| Formula | Space group | Method | Formation energy [eV/atom] |
|---|---|---|---|
| AgMgAlF₆ | Imma | r²SCAN | -3.25 |